Computed values

Within r2SCAN on r2SCAN+rVV10 geometries, the adsorbed product of the step O-SiPh(OMe)2* + H2O → O-SiPh(OH)(OMe)* + MeOH (earlier: SiPh(OMe)3 binds at O-H and loses OMe as MeOH) on (101) surface of α-cristobalite SiO2 with a single-silanol density of 4.9 nm⁻² (adsorbate coverage of 0.61 per nm²) (remark: the product may have lower forms) is found to have a ΔE_vac relative to the adsorbate-free surface of -0.36 eV.